| compound | space group | case | method | E_vac − EF [eV] |
|---|---|---|---|---|
| CaScTiPt2(100) surface | I-4m2 | 13.1 Å thick | rev-vdW-DF2 | 3.43 |